Computed values

PBEsol+D3(BJ) predicts that Cd2 Hg2 S1 Te3(11-20) surface (No. 160) (film 9.0 angstroms in thickness) has an ionization energy of 5.21 eV.
HSE gives Co substituting for Sn in Cu2HgSnTe4 (I-42m) (1 in 4) (remark: doubtful: the moment doesn't fit the electron count, so bands are partly filled on this k-mesh) a calculated occupied-unoccupied gap of 0.000 eV, a M<sub>tot</sub> per cell of 2.75 Bohr magnetons and a maximum local spin moment of 2.422 Bohr magnetons.
MGGAC gives Ba2 Bi2 Sn1(100) surface (No. 127) (film 21.0 angstroms in thickness) a WF of 3.05 eV.
SCAN+rVV10 gives neutral H in an interstitial position (H<sub>i</sub>) in C3 O1 Zr4 (No. 65) (vs. pure elements, 32 atoms/cell) (remark: doubtful: it includes the strain energy of another functional's geometry) an energy of formation of 1.02 eV.
r²SCAN predicts that Cu2 Hf1 Ti3(110) surface (No. 99) (film 4.2 angstroms in thickness) has a density of states within about 0.2 eV of the Fermi energy of 1.586 states/eV per atom.
r²SCAN gives Ti substituting for Zr in Zr3Au2Al (Fd-3m) (1 in 12) a lattice constant a of 12.31 Å, a doped-site bond distance d<sub>avg</sub>, averaged over the 14 nearest neighbours of 3.154 Å and a relative change in mean atomic volume of -1.063 %.
MACE-MPA-0 (machine-learned potential) predicts that Ba2 O1 Sn1 Sr1 (No. 123) has a bulk modulus of 42 GPa.
HISS gives a two-dimensional (2D) nanosheet of nickel dichloride (No. 186) (number of layers: 3) a calculated E<sub>g</sub> of 5.07 eV. Experiment gives bulk NiCl2 (phase not stated) a band gap of 4.7 eV (charge-transfer gap).
PET-OMat-S (machine-learned potential) predicts that a neutral Ca-on-In antisite in Ca5InSi2 (Fmmm) (32-atom cell, from the pure elements) has an energy of formation of 2.30 eV.
rev-vdW-DF2 predicts that an Ag atom occupying a Pd lattice site (Ag<sub>Pd</sub>) (6-fold site) in Al1 Lu1 Pd1 (No. 157) (1 in every 9 substituted) has a density of states within about 0.4 eV of the Fermi energy of 0.597 states/eV per atom.
r²SCAN predicts that the (10-10) surface of Hf2VC3 (P-3m1) (10.9 Å film) has a density of states within about 0.2 eV of the Fermi energy of 0.472 states/eV per atom.
rMS-RPBEl predicts that As1 Ge1 V6 (No. 200) has a calculated E<sub>g</sub> of 0.00 eV.